Calculations on the layered hexagonal polymorph of Al₀.₆₇Sc₀.₃₃N (kept unbuckled) with magnesium on 18.8% of the metal sites and 6.25% of the nitrogen sites vacant for charge balance (stress-free, one quasi-random Al23Sc16Mg9N45 cell) with r2SCAN+rVV10 yield an effective coordination number of N of 4.5 and a mean bond length around N of 2.027 Å.
With r2SCAN+rVV10, we obtain for B-substituted Al₀.₇₅Sc₀.₂₅N in the rocksalt structure (B cation-site fraction 12.5%) (stress-free, one quasi-random Al30Sc12B6N48 cell) an effective coordination number of N of 4.0 and a mean bond length around N of 1.881 Å.